First-principles data

α-cristobalite SiO2(101) with 4.9 single silanols per nm², etch step (*O)3SiF + HF(g) + MeOH(g) → (*O)2SiF2 + *OH + CH3OH(g) (HF breaking the Si-O back bond, with MeOH as the proton's relay), 1.63 nm² cell | HSE06-D3(BJ)//r2SCAN+rVV10 (remark: r2SCAN+rVV10 missed its lab check on barriers; a better way to the gas may need less) | overall energy barrier (largest increase from any state to a subsequent one, including desorption) 1.68 eV
inward migration of atomic oxygen at the (0001) surface of ruthenium, 5.2 oxygen adatoms per square nanometer (3 per cell), all left on the surface but the most weakly bound, which moves from its best surface site to its best buried site no deeper than 2.15 Å | BEEF-vdW on rescaled rev-vdW-DF2 geometries (remark: not checked against measurements) | ZPE-uncorrected overall barrier 3.75 eV
fluorinated monoclinic HfO2(-111), with 18.3 F per nm², ligand transfer F* + SiCl3(CH3) → Cl* + SiFCl2(CH3), which hands Cl to a top Hf atom (originally bonded to 5 F and 3 O), 1.31 nm² cell | RPBE//r2SCAN+rVV10 (remark: r2SCAN+rVV10 missed its lab check on barriers; the product has a lower form; the starting site has a lower form; the surface is metastable, as it has a lower form) | overall barrier including desorption (largest rise from any state to a later one) 1.89 eV